DFT results

compound; symmetry; system; functional; result
Au₂Ti; I4/mmm; germanium at the gold position, substituted fraction x = 1/18; r²SCAN; "average DOS within approximately ±0.4 eV of the Fermi level 0.534 states/eV per atom; spin polarization near EF 32.33 %; net spin magnetization integrated over the cell 6.054 μ_B; largest atomic spin magnetic moment 0.846 μ_B"
MgCd2Hg4Te7; P1; Ag substituting for Hg (site 2 of 4), 1 in 8; r2SCAN-L; ΔE_sub 0.45 eV